First-principles data

CO adsorbate on Mo(111); r2SCAN+rVV10//rev-vdW-DF2 (remark: the same calculation in rev-vdW-DF2 missed its lab check); Ead (negative = bound) -2.18 eV; ΔEf (vs. CH₄(g), H₂O(g), H₂(g)) 0.89 eV
a (001) superlattice of rutile TiO2 and SnO2, 1 and 3 cation planes in turn, stress-free, space group Cmmm, the ideal rutile cell's axes a ≤ b; PBEsol on r2SCAN+rVV10 geometries (remark: this method missed its lab check); aa component of the electronic dielectric tensor 4.97; ε∞ (E ∥ b) 4.97; high-frequency dielectric constant along c 5.58
the first intermediate in the aqueous cleavage of the Si-N bond of SiF3-NHSiH3 (a cluster model of silicon nitride) by HF with acetic acid, 3 further explicit waters, etchant at 1 mol/L, its parts already together, associative path; at this point: adduct; ωB97M-V/SMD//B3LYP-D4; Wiberg bond index of the Si–N bond to the leaving group 0.79; intrinsic atomic orbital partial charge on the central silicon atom 1.99 e; partial charge on the leaving nitrogen from intrinsic atomic orbital analysis -1.20 e
V_O in a-In-Ga-Zn-O (In:Ga:Zn = 1:3:2), averaged over samples; r2SCAN + transition-state theory (remark: a learned potential made the glass; not checked against measurements); activation energy of diffusion for the defect in the +2 charge state, 100–400 °C 1.50 eV
one N atom filling a single Ni vacancy 0.7 Å beneath the Si-terminated (111) facet of NiSi₂, N moves off-site on relaxation; rev-vdW-DF2 (remark: this method missed its lab check on pure metals); E_f(N_Ni) vs. NH₃(g) − 3/2 H₂(g) and FM solid Ni 2.61 eV
isolated neutral F–Sc atom pair, lowest electronic state found, relative to the separated-atom limit; scalar-relativistic Hartree-Fock (remark: not checked against measurements); interaction energy at a separation of 0.125 Å 9536.0 eV; interaction energy at a separation of 0.15 Å 6987.7 eV; interaction energy at a separation of 0.2 Å 4053.2 eV; interaction energy at a separation of 0.25 Å 2530.2 eV; interaction energy at a separation of 0.3 Å 1684.8 eV; interaction energy at a separation of 0.35 Å 1186.1 eV
MoSi2 (space group I4/mmm), P on Si's site at the stacking fault on (110), with a shift of 1/4[1-11]; r2SCAN (remark: not checked against measurements); ΔE_seg (site adjacent to the fault plane, nearest position, negative = segregation favored) 0.197 eV; minimum segregation energy among sites near the fault, negative if attractive 0.047 eV
clean (100) facet of the cubic polymorph of TaN (distorted structure), N atom (bonded to N, and to Ta of the surface) of intact adsorbed N2O, areal coverage of 0.65 per square nanometer; r2SCAN+rVV10 (remark: the thin slab distorts; the surface is metastable, as it has a lower form; at best metastable, as a reacted form is lower); N-N bond distance 1.37 Å; N–Ta bond length to the surface 1.89 Å; z coordinate relative to the highest non-hydrogen atom of the slab without adsorbate 1.7 Å
Te at the fcc Ag Σ5 (210)[001] symmetric tilt GB, replacing Ag at the most compressed boundary site, coverage of one solute atom per 0.75 nm²; r2SCAN (remark: this method missed its lab check); ΔE_seg (bulk Ag substitutional reference, negative = exothermic segregation) -0.20 eV
the gas-phase reaction AlCpI2 → AlCp + I2; r2SCAN+rVV10//PBE0-D3(BJ) (remark: the same calculation in ωB97M-V missed its lab check on main-group barriers; the saddle lies below the separated products; a bond opens before this saddle, over an unknown barrier); Eyring activation enthalpy at 298 K (single step) 250.9 kJ mol⁻¹
beta-Si3N4 (space group P63/m), interstitial Fe, net spin 2 μB at charge 0 and 3 μB at charge -1, in a metastable form at charge -1; DD-r2SCAN (remark: such values missed their lab check); energy released on relaxing charge state 0 from the equilibrium geometry of charge state -1 to its own 1.67 eV; Huang-Rhys parameter for charge state 0, from the relaxed geometry of charge state -1 32; effective vibrational quantum ħΩ at charge 0 along the generalized coordinate Q between charge states 0 and -1 48 meV; energy released on relaxing charge state -1 from the equilibrium geometry of charge state 0 to its own 1.27 eV; Huang-Rhys parameter for charge state -1, from the relaxed geometry of charge state 0 24; effective vibrational quantum ħΩ at charge -1 along the generalized coordinate Q between charge states 0 and -1 48 meV
diamond cubic Si (space group Fd-3m), Ga on Si's site next to Ga on Si's site, charge -1, spin 1/2, about D3d symmetry, nucleus: Si with 4 Si at 2.36 Å, 6.54 Å from the atom with the most spin, mean of 6 alike; DD-PBE0 on HSE06 geometries (remark: the isotropic part lacks core polarization); isotropic part of the ²⁹Si hyperfine tensor -0.29 MHz; anisotropic part b of the silicon-29 hyperfine interaction (where A∥ = a + 2b) -0.46 MHz
a free-standing (110) film of 8 cation layers cut from polar orthorhombic (Pca21) Hf0.5Zr0.5O2, polar axis c, Hf and Zr in alternate planes, with 3 HCl taken up on each face per 37 Å² cell; r2SCAN on r2SCAN+rVV10 geometries (remark: not checked against measurements; sensitive to the arrangement of H); unsigned vacuum potential jump ΔV_vac between opposite faces 0.01 eV
atomic hydrogen on the nickel/silicon-terminated (111) face of NiSi precovered with silicon at 7.8 atoms/nm², periodic surface cell of 1.16 square nanometres; rev-vdW-DF2 (remark: this method missed its lab check on clean surfaces; the surface itself rearranges); E_f [reference species: H₂(g)] -0.28 eV; change in adsorption energy relative to the clean surface (positive = weaker binding) 0.33 eV
gaseous CH2FI, name: fluoroiodomethane; binary-encounter-Bethe (BEB) theory on Hartree-Fock orbitals with an ωB97M-V threshold (remark: not checked against measurements); kiz (Maxwellian, Te = 2 eV) 3.5e-16 m³/s; kiz (Maxwellian, Te = 3 eV) 2.5e-15 m³/s; kiz (Maxwellian, Te = 5 eV) 1.4e-14 m³/s; kiz (Maxwellian, Te = 10 eV) 6.6e-14 m³/s
polar orthorhombic (Pca21) Hf0.5Zr0.5O2 with Gd on 12.5% of the cation sites and compensating vacancies on 3.12% of the O sites, (001) film at 0% biaxial strain, one quasi-random Hf14Zr14Gd4O62 cell; LDA (remark: not checked against measurements); a 5.206 Å; lattice parameter b 5.044 Å; c-axis lattice constant 5.088 Å
amorphous multicomponent oxide with In, Ga and Zn cations in a mole ratio of 1:1:2, O atom (bonded to 2 In and 1 Ga; to 3 In and 1 Ga without the defect; 3.40 Å from the defect) at an O vacancy (charge 0; the missing O was bonded to 3 In and 1 Zn; nearest metals In at 1.8 Å, Zn at 1.8 Å, In at 2.2 Å, In at 2.9 Å and Zn at 3.7 Å); LAK on r2SCAN geometries (remark: such values missed their lab check; a learned potential made the glass); nuclear quadrupole coupling constant C_Q of ¹⁷O 2.02 MHz
anatase cell of 16 TiO₂ units with Ga occupying 3 of the Ti sites and 1 of the interstitial sites, lowest-energy configuration found, zero stress, space group P1, axes of the ideal anatase cell with a ≤ b; PBEsol (remark: the same calculation in PBEsol on the r2SCAN+rVV10 structure missed its lab check); aa component of the electronic dielectric tensor 6.07; ε∞ (E ∥ b) 6.10; high-frequency dielectric constant along c 5.71
HfO₂/SiO₂ (IL)/Si(001), O vacancy (charge 0; 2.2 Å into the amorphous SiO2 from the Si/SiO2 interface at the channel's upper face; nearest its centre are Si at 1.2 Å, Si at 1.4 Å and O at 2.2 Å) in a stack; PBEsol on HSE06 geometries (remark: atoms' shifts narrowly missed their lab check; one small model of the interface); defect-induced initial-state Si 2p core-level shift for one atom 1.2 Å from the defect center -0.11 eV; defect-induced initial-state Si 2p core-level shift for one atom 1.4 Å from the defect center -0.09 eV; defect-induced initial-state O 1s core-level shift for one atom 2.2 Å from the defect center 0.02 eV; defect-induced O 1s BE shift without final-state effects (one atom 2.3 Å from the defect center, lower signed value of the 2 site types there) 0.02 eV; mean defect-induced chemical shift of the oxygen 1s binding energy (initial state, 2 atoms, higher-valued of 2 environments at 2.3 Å from the defect centre) 0.11 eV; defect-induced initial-state O 1s core-level shift for one atom 2.6 Å from the defect center -0.08 eV
gas-phase dissociative electron attachment e⁻ + InH2(OEt) → InH2⁻ + OEt; r2SCAN-D4//ωB97X-D3(BJ) (remark: not checked against measurements; a structure keeps a stray imaginary mode); thermochemical threshold Eth(0 K) 1.79 eV
tetragonal (P42/nmc) Hf0.5Zr0.5O2 with Sc on 12.5% of the cation sites and Nb on 12.5% of the cation sites, stress-free, one quasi-random Hf12Zr12Sc4Nb4O64 cell; r2SCAN+rVV10 (remark: this method missed its lab check); total energy difference with respect to the polar Pca2_1 polymorph 42.1 meV per formula unit
gas-phase reaction TeH(OMe) → TeH + OMe; r2SCAN-D4//PBE0-D3(BJ) (remark: not checked against measurements; spin-orbit coupling is treated only roughly); ΔH_diss(298 K) of the bond 180.3 kJ mol⁻¹
cubic CoSi₂ (cobalt silicide) (space group Fm-3m), gallium-for-cobalt substitution (Ga_Co); r2SCAN (remark: not checked against measurements); E_f − E_f,min for Ga sites, Co-rich limit bounded by zero native defect formation energy 1.03 eV; E_f − E_f,min for Ga sites, Si-rich limit bounded by zero native defect formation energy 0.00 eV; ΔEf relative to the most stable Ga site (midpoint chemical potentials) 0.33 eV
amorphous multicomponent oxide with In, Ga and Zn cations in a mole ratio of 2:1:1, In atom (with a share of the trapped electrons; neighbours O at 2.11, 2.17, 2.20 and 2.21 Å; nearest metal In at 2.86 Å; 3.76 Å from the defect) at an O vacancy holding one H (charge -1; as H on metal; the missing O was bonded to 1 In and 2 Ga; nearest metals Ga at 1.9 Å, In at 2.0 Å, Ga at 2.7 Å, Zn at 3.1 Å and Zn at 3.3 Å); LAK ΔSCF on r2SCAN geometries (remark: not checked against measurements; a learned potential made the glass; it may ionize in a larger cell; metals trap two of the electrons, and in HSE06 such forms are almost never as stable as charge +1; without the cell's charged background, about 0.2 eV higher per unit of positive charge); In 3d core-level binding energy shift relative to the In average in the defect-free film -0.63 eV